DFT results

Pd8Mn [I4/mmm, no. 139], -1.5% (110) biaxial strain
functional: LDA
density of electronic states g(E) within roughly 0.2 eV on either side of the Fermi level: 1.487 states/eV per atom
spin polarisation of the electronic states near the Fermi level: 16.28 %
maximum spin magnetic moment on a single atom: 3.697 μB

Ti3Sc2N4 [P-3m1, no. 164], +1% (0001) biaxial strain
functional: SCAN
density of electronic states g(E) within roughly 0.2 eV on either side of the Fermi level: 0.415 states/eV per atom

Pd3TaSi5 [Imm2, no. 44]
functional: AM05
density of electronic states g(E) within roughly 0.2 eV on either side of the Fermi level: 0.473 states/eV per atom

AlV4B5 [Amm2, no. 38], under 3 GPa pressure
functional: GGA-PBEsol
density of electronic states g(E) within roughly 0.2 eV on either side of the Fermi level: 0.462 states/eV per atom

AlBaBr6 [Fm-3m, no. 225], under 6 GPa pressure
functional: GGA-PBEsol
density of electronic states g(E) within roughly 0.2 eV on either side of the Fermi level: 0.942 states/eV per atom

AlRu4Hf3 [R-3m, no. 166]
functional: r²SCAN
density of electronic states g(E) within roughly 0.2 eV on either side of the Fermi level: 0.396 states/eV per atom
G_VRH: 102.7 GPa
Young's modulus E in the Hill approximation: 265.2 GPa
C11: 341.4 GPa
C12: 134.9 GPa
C13: 155.6 GPa

Ni2Ir3Pd2 [R3m, no. 160], with the lattice vectors of Pd2Co3Ni2
functional: r²SCAN
density of electronic states g(E) within roughly 0.2 eV on either side of the Fermi level: 1.078 states/eV per atom

ordered Sr2.5Ca0.5Cd2 [P4/mmm, no. 123], +2% equibiaxial strain in (001), other strain components zero
functional: LDA
density of electronic states g(E) within roughly 0.2 eV on either side of the Fermi level: 0.788 states/eV per atom

NiTiGe [P-62m, no. 189], +0.8% (10-10) biaxial strain
functional: r²SCAN
density of electronic states g(E) within roughly 0.2 eV on either side of the Fermi level: 0.610 states/eV per atom
strain energy per atom: 1.395 meV atom⁻¹
mean in-plane stress σ∥ (positive = tensile): 2.178 GPa

Ag6Ni [I4/mmm, no. 139]
functional: GGA-PBEsol
remark: doubtful: the average over energy may be far from the value at the Fermi level itself, and can even change the other way
density of electronic states g(E) within roughly 0.2 eV on either side of the Fermi level: 0.440 states/eV per atom

Nb2TiWC4 [P3m1]
functional: HSEsol+SOC
density of electronic states g(E) within roughly 0.2 eV on either side of the Fermi level: 0.412 states/eV per atom

RhCrCoSe4 [Cm, no. 8], with the lattice vectors of CoTiRhSe4
functional: GGA-PBEsol
density of electronic states g(E) within roughly 0.2 eV on either side of the Fermi level: 0.662 states/eV per atom
spin polarisation of the electronic states near the Fermi level: 15.19 %
maximum spin magnetic moment on a single atom: 2.530 μB

Pd3Pt5 [R-3m, no. 166]
functional: r²SCAN
density of electronic states g(E) within roughly 0.2 eV on either side of the Fermi level: 1.889 states/eV per atom

Cu6PtGe [P-6m2, no. 187]
functional: r²SCAN
density of electronic states g(E) within roughly 0.2 eV on either side of the Fermi level: 0.286 states/eV per atom

Ir2SrSi2 [I4/mmm, no. 139], ε_[100] = -1.5%, uniaxial
functional: GGA-PBEsol
density of electronic states g(E) within roughly 0.2 eV on either side of the Fermi level: 0.283 states/eV per atom
strain energy per atom: 2.938 meV atom⁻¹
uniaxial stress (+ tensile, − compressive): -3.502 GPa

Ni2PdWGe2 [P4mm, no. 99]
functional: GGA-PBEsol
density of electronic states g(E) within roughly 0.2 eV on either side of the Fermi level: 0.770 states/eV per atom

AlAg2 [Pmmn, no. 59]
functional: GGA-PBEsol
density of electronic states g(E) within roughly 0.2 eV on either side of the Fermi level: 0.314 states/eV per atom

PbZnSi4N2 [P-6m2, no. 187], with the lattice vectors of ZnPbGe4N2
functional: optB88-vdW
density of electronic states g(E) within roughly 0.2 eV on either side of the Fermi level: 0.357 states/eV per atom

Ni4W [I4/m, no. 87], with the lattice vectors of MnNi4
functional: GGA-PBEsol
density of electronic states g(E) within roughly 0.2 eV on either side of the Fermi level: 0.906 states/eV per atom

InNi2Co [I-4m2, no. 119]
functional: LDA
density of electronic states g(E) within roughly 0.2 eV on either side of the Fermi level: 1.420 states/eV per atom
mean carrier speed at the Fermi energy: 1.763 10⁵ m/s
spin polarisation of the electronic states near the Fermi level: -69.50 %
maximum spin magnetic moment on a single atom: 1.212 μB

B2 RuSc
functional: r²SCAN
density of electronic states g(E) within roughly 0.2 eV on either side of the Fermi level: 0.852 states/eV per atom
mean carrier speed at the Fermi energy: 5.637 10⁵ m/s
G_VRH: 56.55 GPa
Young's modulus E in the Hill approximation: 150.9 GPa
C11: 257.3 GPa
C12: 98.94 GPa
measured: Young's modulus 155 GPa (B2)

MnAu5Ag4 [P2/m, no. 10]
functional: HSE
remark: not the ground state
density of electronic states g(E) within roughly 0.2 eV on either side of the Fermi level: 0.269 states/eV per atom
spin polarisation of the electronic states near the Fermi level: -9.59 %
maximum spin magnetic moment on a single atom: 4.556 μB

Ir2NiSe4 [C2/m, no. 12]
functional: GGA-PBEsol
density of electronic states g(E) within roughly 0.2 eV on either side of the Fermi level: 0.710 states/eV per atom

MoPd4 [R-3m]
functional: r²SCAN
density of electronic states g(E) within roughly 0.2 eV on either side of the Fermi level: 1.169 states/eV per atom
G_VRH: 52.47 GPa
Young's modulus E in the Hill approximation: 144.8 GPa
C11: 289.8 GPa
C12: 204.1 GPa
C13: 120.2 GPa

AgPt2Ru3 [Cm, no. 8]
functional: LDA
density of electronic states g(E) within roughly 0.2 eV on either side of the Fermi level: 1.136 states/eV per atom

Al3Zr2Hf2 [P6/mmm, no. 191]
functional: GGA-PBEsol
density of electronic states g(E) within roughly 0.2 eV on either side of the Fermi level: 0.534 states/eV per atom

PdPt2NiGe2 [P3m1], at 4.5 GPa
functional: LDA
density of electronic states g(E) within roughly 0.2 eV on either side of the Fermi level: 0.387 states/eV per atom

NiPt4Fe5 [P4/mmm, no. 123]
functional: r²SCAN
density of electronic states g(E) within roughly 0.2 eV on either side of the Fermi level: 0.657 states/eV per atom
spin polarisation of the electronic states near the Fermi level: -58.52 %
G_VRH: 87.08 GPa
Young's modulus E in the Hill approximation: 230.2 GPa
C11: 387.2 GPa
C12: 100.6 GPa

PbBaAs [P2_1/m, no. 11]
functional: AM05
density of electronic states g(E) within roughly 0.2 eV on either side of the Fermi level: 0.631 states/eV per atom

ZrNbV2N4 [P4/mmm]
functional: GGA-PBEsol
density of electronic states g(E) within roughly 0.2 eV on either side of the Fermi level: 0.739 states/eV per atom
spin polarisation of the electronic states near the Fermi level: 18.95 %
maximum spin magnetic moment on a single atom: 0.445 μB

Ca3MgZn2N2Bi2 [Pm, no. 6]
functional: LDA
density of electronic states g(E) within roughly 0.2 eV on either side of the Fermi level: 0.111 states/eV per atom

Pt3Ta4 [P6/mmm, no. 191]
functional: AM05
density of electronic states g(E) within roughly 0.2 eV on either side of the Fermi level: 0.601 states/eV per atom